First-principles data

| Crystal | Symmetry | Functional | Result |
|---|---|---|---|
| Al3Mn | Pnma | r2SCAN | nearest neighbours (Mn–Al) 2.62 Å |
| Cs3Np2O7 | P21/m | r2SCAN | nearest neighbours (Np–O) 1.89 Å; nearest neighbours (Cs–O) 3.11 Å |
| V6NiRu5 | Imm2 | r2SCAN | nearest neighbours (V–Ru) 2.45 Å; nearest neighbours (V–Ni) 2.46 Å |
| GeLaZn | I41md | r2SCAN | nearest neighbours (Zn–Ge) 2.47 Å; nearest neighbours (La–Ge) 3.29 Å |
| CrO3Sr | I4/mcm | r²SCAN+U | nearest neighbours (Cr–O) 1.87 Å; nearest neighbours (Sr–O) 2.69 Å |
| Al2La2Zn | C2/m | r2SCAN | nearest neighbours (Zn–Al) 2.62 Å; nearest neighbours (La–Al) 3.24 Å |
| double perovskite Ca2FeMoO6 | - | r²SCAN+U | nearest neighbours (Mo–O) 1.91 Å; nearest neighbours (Fe–O) 2.00 Å; nearest neighbours (Ca–O) 2.32 Å |
| La6AgGa | I4/mmm | r2SCAN | nearest neighbours (La–Ag) 3.27 Å; nearest neighbours (La–Ga) 3.27 Å; nearest neighbours (La–La) 3.57 Å |
| Cl18Nb6Y | R-3 | r²SCAN+rVV10 | nearest neighbours (Nb–Cl) 2.44 Å; nearest neighbours (Y–Cl) 2.64 Å |
| Rb4NpO6 | R-3c | r2SCAN | nearest neighbours (Np–O) 1.99 Å; nearest neighbours (Rb–O) 2.78 Å |
| CoCu2O2Se2Sr2 | I4/mmm | r2SCAN | nearest neighbours (Co–O) 2.02 Å; nearest neighbours (Cu–Se) 2.51 Å; nearest neighbours (Sr–O) 2.59 Å |
| AtO12Sc6 | R-3 | r2SCAN | nearest neighbours (Sc–O) 2.06 Å; nearest neighbours (At–O) 2.07 Å |